DFT results

| formula | system | functional | r(Ti–O_carboxyl) [Å] | Ti–O bond length for the oxo ligand [Å] | r_min(Ti–O_water) [Å] | greatest titanium–oxygen bond length to an aqua ligand [Å] |
|---|---|---|---|---|---|---|
| aqueous [TiO(C6H5NO2)(H2O)4]²⁺ | distorted octahedral, singlet, ligand bound by 1 carboxyl O, protonated at ring N; ligand, in any protonation state: picolinate | B3LYP-D4/C-PCM with no outer waters | 1.992 | 1.621 | 2.074 | 2.448 |